Computed values

| crystal | case | functional | remark | result |
|---|---|---|---|---|
| InGaZnO4 quenched into the amorphous state at 270 K ps⁻¹ | O atom (neighbours Ga at 1.84 Å (which has 4 O), Ga at 1.86 Å (4 O), Zn at 2.06 Å (4 O); 3.56 Å from the defect) at an O vacancy holding one H (charge -1; as H on metal; the missing O was bonded to 2 In, 1 Ga and 1 Zn; nearest metals Ga at 1.8 Å, Zn at 1.9 Å, In at 2.3 Å, In at 3.5 Å and In at 3.6 Å) | LAK on r²SCAN geometries | such values missed their lab check; a learned potential made the glass; metals trap two of the electrons, and in HSE06 such forms are almost never as stable as charge +1; includes a lasting rearrangement of the glass | NQCC C_Q for ¹⁷O 3.93 MHz; electric-field-gradient (EFG) asymmetry η 0.58 |
| adsorbed Mo cluster of 5 atoms on alpha-cristobalite SiO2 (101) having 4.9 NH2 sites per nm² | putative global minimum, unreacted with the surface | r²SCAN+rVV10 | this method missed its lab check; may include a change of the surface itself; rests on an intact structure that is metastable against reacting with the surface; the surface is metastable, as it has a lower form | energy gain per atom on clustering of isolated adatoms (positive if clustering is favorable) 2.29 eV; dissociation energy for loss of one atom as an isolated adatom 3.31 eV; excess energy per atom relative to the bulk metal 3.16 eV; Eb/n relative to isolated gas-phase atoms (positive = bound) 2.83 eV; energy to split into supported clusters of 3 and 2 atoms 3.85 eV |